Simulation summary

Within LDA on r²SCAN+rVV10 geometries, an unsupported (011) nanosheet comprising 8 cationic layers of orthorhombic Pca21-HfO2 (P ∥ c, Cl⁻(ads) on the P+ face and H⁺(ads) on the P− face, 1 of each per 37 Å² cell) (remark: not checked against measurements; the bare film is only metastable) is found to have an energy of reaction of the pristine film with HCl, per charge pair formed on its faces (negative if exothermic) of -3.423 eV.
a free-standing (101) film of 8 cation layers cut from polar orthorhombic (Pca21) Hf0.5Zr0.5O2 (polar axis c, Hf and Zr in alternate planes, with 1 HCl taken up on each face per 37 Å² cell) was studied in one-shot HSE06 on r²SCAN+rVV10 orbitals and geometries (remark: not checked against measurements; includes the effect of the field from its faces' net charge; the bare film is only metastable; it may have no barrier to the lower form; only metastable), where its average adsorption energy E_ads per HCl molecule, referenced to the clean slab (negative if favourable) equals -2.616 eV.
Within one-shot HSE06 on r²SCAN+rVV10 orbitals and geometries, an isolated slab with 6 metal-atom layers built from bulk P42/nmc ZrO2 in the (110) orientation (hkl in the 3.6 × 3.6 × 5.2 Å cell setting, NH-for-O substitution at 2 per 26 Å² on each face) (remark: not checked against measurements; the bare film is only metastable; it may have no barrier to the lower form; only metastable) is found to have a formation energy per NH replacing one O of the pristine slab, using NH3 and producing H2O (negative if favorable) of 0.826 eV.